Q: What does HSE06+D3 give for a sheet of CoAsO4 (C2/m) (4 layers)?
A: The theoretical band gap is 4.25 eV.